r²SCAN run on TiNbN2 (No. 123), dilute limit of C doping finished: heat of solution of C on N's site = -1.24 eV, heat of solution of C on N's site at saturation = -0.43 eV, change of volume by one atom of C on N's site = 1.5 Å³
r²SCAN run on HfTiN2 (P4/mmm), dilute C solute finished: heat of solution of C on N's site = -1.51 eV, heat of solution of C on N's site at saturation = 0.01 eV, change of volume by one atom of C on N's site = 1.5 Å³
GGA-PBEsol run on ScHf3N4 (Pm-3m), dilute C solute finished: heat of solution of C on N's site = -2.03 eV, heat of solution of C on N's site at saturation = -0.05 eV, change of volume by one atom of C on N's site = 2.0 Å³